DFT results

orthorhombic InGaSe2 (space group Pmn2_1) was studied in rSCAN (remark: doubtful: it includes the strain energy of another functional's geometry), where its E_f equals -0.59 eV per atom. Within PBEsol, monoclinic Mg3Zn5O8 (space group Cm) ((100) plane strained biaxially by -0.75%) is found to have an electron effective mass m* of 0.23 m₀. fluorite-type MgF2 was studied in PBE, where its lowest zone-center optical phonon frequency (negative if imaginary) equals 235.3 cm⁻¹. Within LDA, orthorhombic NbPt2Si3 (space group Pmc2_1) is found to have an E_f of -0.73 eV per atom.